Calculated properties

| Crystal | Space group | System | Theory | Remark | Result |
|---|---|---|---|---|---|
| rhombohedral ordered Hf1.5Zr0.5C | R-3m | - | r2SCAN+SOC | - | electronic density of states near the Fermi level (within about 0.4 eV) 0.534 states/eV per atom |
| AlB2-type ScB2 | P6/mmm | - | HISS | - | electronic density of states near the Fermi level (within about 0.4 eV) 0.203 states/eV per atom |
| CsCl-type AlIr | - | substitutional Ni impurity at the Ir site, sublattice concentration 1/16 | SCAN | doubtful | electronic density of states near the Fermi level (within about 0.4 eV) 0.272 states/eV per atom |
| tetragonal ordered CaZn2Ga1.5Al0.5 | P-4m2 | substitutional Li impurity at the Zn site (site 2 of 3), sublattice concentration 1/16 | DFT (r2SCAN) | - | electronic density of states near the Fermi level (within about 0.4 eV) 0.334 states/eV per atom |
| Mg3RhAl3Si2 | P31m | neutral Si-on-Mg antisite, 54-atom cell | DFT (PBEsol) | - | electronic density of states near the Fermi level (within about 0.4 eV) 0.321 states/eV per atom |
| monoclinic Cu2AgAu2Pd2 | C2/m | - | DFT (PBEsol) | - | electronic density of states near the Fermi level (within about 0.4 eV) 0.324 states/eV per atom |
| rhombohedral Al4RhYGe2 | R-3m | substitutional Ni impurity at the Rh site, sublattice concentration 1/4 | r2SCAN+rVV10 | - | electronic density of states near the Fermi level (within about 0.4 eV) 0.237 states/eV per atom |
| MoMn2B4 | Immm | neutral B-on-Mn antisite, 35-atom cell | HISS | - | electronic density of states near the Fermi level (within about 0.4 eV) 0.192 states/eV per atom; spin polarisation near the Fermi level -6.74 %; total spin magnetic moment of the cell 25.81 μB; maximum local spin moment 3.274 μB |
| orthorhombic Sn3PdBa2 | Fmmm | neutral Pd vacancy, simulation box of 24 atoms | DFT (r2SCAN) | - | electronic density of states near the Fermi level (within about 0.4 eV) 0.552 states/eV per atom |
| trigonal SnMo3S6Se2 | P3m1 | neutral Mo vacancy (site 3 of 3), simulation box of 36 atoms | DFT (LDA) | - | electronic density of states near the Fermi level (within about 0.4 eV) 0.278 states/eV per atom |
| hexagonal Ta5CN4 | P-6m2 | - | hybrid DFT (HSE06) | - | electronic density of states near the Fermi level (within about 0.4 eV) 0.229 states/eV per atom |
| tetragonal Al8Cr | I4/mmm | neutral Al vacancy (next to 10 Al and 2 Cr), simulation box of 27 atoms | hybrid DFT (HSE06) | - | electronic density of states near the Fermi level (within about 0.4 eV) 0.374 states/eV per atom; maximum local spin moment 3.591 μB |
| trigonal Cu2IrMg3 | P-3m1 | - | TM | - | electronic density of states near the Fermi level (within about 0.4 eV) 0.321 states/eV per atom |
| TaRu3Al2 | P4/mmm | Hf substituting for Ta, 1 in 4 | optB88-vdW | - | electronic density of states near the Fermi level (within about 0.4 eV) 0.447 states/eV per atom |
| monoclinic ZnPd2La2 | C2/m | - | DFT (PBEsol) | - | electronic density of states near the Fermi level (within about 0.4 eV) 0.742 states/eV per atom; shear modulus (VRH average) 23.33 GPa; Young's modulus (Voigt–Reuss–Hill average) 64.10 GPa; VRH Poisson's ratio 0.374; polycrystalline P-wave velocity 3.717 km/s; transverse sound velocity vt of the polycrystalline aggregate 1.668 km/s |
| monoclinic MoTaC2 | P2 | - | DFT (LDA) | - | electronic density of states near the Fermi level (within about 0.4 eV) 0.592 states/eV per atom |